clean (001) surface of C54-type TiSi2, MoCl5 adsorbed on a full inhibitor layer of (dimethylamino)trimethylsilane (bound by SiMe3(NMe2) → SiC3H9* + C2H6N*; 1.3 per nm²), 1.57 nm² cell by transition-state theory on r2SCAN+rVV10 (remark: not checked against measurements; the slab has a lower form; with estimated vibrations) => Arrhenius desorption activation energy of the intact molecule at 400 °C 6.74 eV, log10 of the pre-exponential factor for molecular desorption in s⁻¹ at 400 °C 19.4, log10 k_des (k_des in s⁻¹) for desorption of the intact molecule at 250 °C -45.6, log10 k_des (k_des in s⁻¹) for desorption of the intact molecule at 400 °C -31.1, log10 k_des (k_des in s⁻¹) for desorption of the intact molecule at 550 °C -21.9
Mo(N(CH3)2)4 adsorbed on Mo(110) precovered with 3.4 C2H5 per nm², 1.75 nm² cell by RPBE//rev-vdW-DF2 (remark: the same calculation in rev-vdW-DF2 missed its lab check on clean surfaces) => ΔE_ads (negative for stable adsorption) 1.55 eV
one Al atom on free-standing monolayer 1H-MoSe2 with O in place of one Se of the upper face by rev-vdW-DF2 on r2SCAN+rVV10 geometries (remark: the same calculation in r2SCAN+rVV10 missed its lab check) => E_sheet + E_free atom − E_sheet+atom at the most stable site 2.20 eV, E_TS − E_free atom for penetration through the sheet 0.89 eV, most favorable site energy, adatom on the perfect sheet as reference -0.94 eV, E_TS for penetration vs. adatom on the pristine sheet 2.16 eV
interstitial H near the GeO2/Ge(001) interface, 4.2 Å into the Ge from interface 1, bonded to 2 Ge at charge +1, bonded to 1 Ge at charge -1, Fermi level at the VBM of Ge, against H2 molecules by HISS (remark: one site in one model; its rebonding leaves an atom further out short of a bond; not checked against measurements) => defect formation energy in charge state -1 2.17 eV
silicon (Si), Ag interstitial (Ag(i)), in the lowest form on its migration path by r2SCAN (remark: this method missed its lab check) => diagonal component of the isotropic elastic dipole tensor, P_11 = P_22 = P_33 (charge state +1, E_F at VBM, positive for lattice expansion) 8.6 eV
tetragonal P42/nmc HfO2, clamped to the polar phase's (111) plane at -1% biaxial strain, in its own lowest orientation by HSE06 on r2SCAN+rVV10 geometries (remark: the same calculation in r2SCAN+rVV10 missed its lab check) => ΔE relative to the polar Pca2_1 film 69.6 meV per formula unit
NH3 adsorbed on chlorinated rutile TiO2(110), with 2.6 terminal Cl and 2.6 bridging Cl per nm², coverage 0.87 per nm², intact by r2SCAN+rVV10 => net Bader charge of the adsorbate 0.12 e, adsorption-induced change in vacuum level, ΔE_vac -0.40 eV
gas-phase reaction Hf(CH3O)(MeCp)2(CH3) + B(OH)(OSiH3)2 → Hf(OB(OSiH3)2)(CH3O)(MeCp)(CH3) + MeCpH, second reactant: a molecular model of boron's hydroxyl; surface modeled: silica; MeCpH: 1-methylcyclopentadiene by PW6B95-D3(BJ)//ωB97X-D3(BJ) (remark: not checked against measurements) => ΔH_r(T = 298 K) -9.3 kJ/mol
amorphous InGaZnO4 generated with a cooling rate of 270 K/ps, O atom (bonded to 2 In and 2 Zn; 2.77 Å from the defect) at an O vacancy holding one H (charge -1; as H on metal; the missing O was bonded to 2 In, 1 Ga and 1 Zn; nearest metals Zn at 1.8 Å, In at 1.8 Å, Ga at 1.9 Å, In at 2.7 Å and Ga at 3.3 Å) by HSE06 on r2SCAN geometries (remark: such values missed their lab check; a learned potential made the glass; it may ionize in a larger cell; metals trap two of the electrons, and in HSE06 such forms are almost never as stable as charge +1; includes a lasting rearrangement of the glass) => NQCC C_Q for ¹⁷O -4.03 MHz
magnesium aluminate spinel, Fe atom occupying an Al lattice site (FeAl) by HSE06 (remark: a further charge may be stable; this method missed its lab check) => maximum stable charge state, q_max 2 e, lowest thermodynamically stable charge state -1 e
amorphous Si3N4, surface groups: 4.3 NH2/nm² + 4.3 NH/nm², RuO4 adsorbed on a full inhibitor layer of benzotriazole (bound by benzotriazole + NH2* → C6H4N3* + NH3; 3.4 per nm²), 1.16 nm² cell by transition-state theory on rev-vdW-DF2//r2SCAN+rVV10 (remark: not checked against measurements; one patch of a glass that a learned potential made; the slab has a lower form; with estimated vibrations) => Arrhenius desorption activation energy of the intact molecule at 250 °C 0.40 eV, log10 k_des (k_des in s⁻¹) for desorption of the intact molecule at 150 °C 10.6, log10 k_des (k_des in s⁻¹) for desorption of the intact molecule at 250 °C 11.5, log10 k_des (k_des in s⁻¹) for desorption of the intact molecule at 350 °C 12.1
amorphous Al2O3 with 7.2 F per nm², surface Al atom (bonded to F and 3 O, and to N of the adsorbate; 1.5 Å below the adsorbate-free surface's top heavy atom) beside intact adsorbed SiMe3(NMe2), coverage 0.90 per nm² by r2SCAN ΔSCF on r2SCAN+rVV10 geometries (remark: its lab check passed, but had no case like this; one small patch, and a learned potential made the glass; the surface is metastable, as it has a lower form; its calibration, in a metal, may not carry over; a bond of the surface opens) => binding energy E_b of the aluminum 2p3/2 level with respect to the vacuum level of the surface without adsorbates (calibrated to one measured line) 81.72 eV
La on Hf's site in a stack of monoclinic HfO2(010) between W(110) electrodes with 5.6 more O per nm², 10.6 Å from the electrode's outer plane at interface 2, in the monoclinic HfO2, at a site bonded to 7 O, 9.4×10¹³ per cm² by LAK (remark: one site in one model) => charge state at the electrode Fermi level -1 e, Bader electron transfer from the defect to the electrode -0.47, net Bader charge of the La atom 2.17 e
β-gallium oxide, S atom occupying an O lattice site (SO), charge +2, on the O site with 3 Ga at 1.84 to 1.94 Å, atom: Ga with 3 O at 1.80 to 1.84 Å and 1 S at 2.25 Å, 2.2 Å from the defect by r2SCAN ΔSCF (remark: such values missed their lab check, which had only other elements) => gallium 2p core-electron binding energy minus its value at the same site in the defect-free lattice 0.91 eV, Ga 2p XPS chemical shift vs. the mean of all gallium sites in the defect-free crystal 0.96 eV, initial-state term of ΔE_B(Ga 2p) (defective minus perfect crystal, same site) 1.17 eV, final-state contribution to the Ga 2p core-level shift relative to the same site in the perfect crystal -0.26 eV
amorphous indium-zinc oxide (1:1 In:Zn), Zn atom (bonded to 4 O; 3.13 Å from the defect) at an O vacancy holding one H (charge +1; as H on metal; the missing O was bonded to 4 In; nearest metals In at 2.1 Å, In at 2.2 Å, In at 2.8 Å, Zn at 3.2 Å and In at 3.2 Å) by r2SCAN (remark: not checked against measurements; a learned potential made the glass; includes a lasting rearrangement of the glass; without the cell's charged background, about 0.2 eV higher per unit of positive charge; with the core hole its sign may differ) => initial-state chemical shift of the Zn 1s binding energy from its mean in the defect-free film 0.15 eV, ΔE_B(Zn 1s, initial state) with respect to the same site in the defect-free cell 0.21 eV
RuF3 on the Al-terminated (100) surface of RuAl precovered with 11.2 F/nm², 1.07 nm² cell by rev-vdW-DF2 (remark: the surface itself rearranges; the layer rearranges into a higher form than its reference, and a lower one may exist) => net Bader charge of the adsorbate -2.26 e, ΔΦ (after minus before adsorption) 0.26 eV, wavenumber of the stiffest harmonic adsorbate mode 605 cm⁻¹